At the r²SCAN level, monoclinic PdBi2 shows a net magnetic moment of 0.00 μB/atom.
According to r²SCAN, Al2Ge2O7 in #43 has a net magnetic moment of 0.00 μB/atom.